First-principles data

compound	symmetry	functional	cell volume per atom [Å3/atom]
Cs2CuAuBr6	I4/mmm	DFT-PBEsol	31
L12 AuAg$_{3}$	No. 221	hybrid DFT (HSE06)	18